Simulation summary

formula  space group  functional  result
thortveitite-type As₂Mg₂O₇  C2/m  r²SCAN  average Bader charge of Mg 1.78 e; average Bader charge of As 2.92 e; average Bader charge of O -1.34 e
La₂NiPd₄Sb₃  P4̄m2  r²SCAN  average Bader charge of La 1.61 e; average Bader charge of Ni -0.01 e; average Bader charge of Pd -0.71 e; average Bader charge of Sb -0.12 e
LaMgScY  F4̄3m  r²SCAN  average Bader charge of La 0.41 e; average Bader charge of Y 0.85 e; average Bader charge of Sc -1.28 e; average Bader charge of Mg 0.02 e
Fe₃MnO₂₄P₆Sn₂  R3  r2SCAN+U  average Bader charge of Mn 1.61 e; average Bader charge of Fe 1.87 e; average Bader charge of Sn 2.69 e; average Bader charge of P 3.89 e; average Bader charge of O -1.50 e
Ca2Cu3Si  P63/mmc  r²SCAN  average Bader charge of Ca 1.29 e; average Bader charge of Cu -0.57 e; average Bader charge of Si -0.88 e
AcRhSbO  P4/nmm  r²SCAN  average Bader charge of Ac 2.12 e; average Bader charge of Rh -0.54 e; average Bader charge of Sb -0.13 e; average Bader charge of O -1.45 e
Al₂₀ScV₂  Fd3̄m  r²SCAN  average Bader charge of Sc 1.46 e; average Bader charge of V -0.50 e; average Bader charge of Al -0.02 e
CaLa₃Ru  P1  r²SCAN  average Bader charge of Ca 0.96 e; average Bader charge of La 0.34 e; average Bader charge of Ru -1.98 e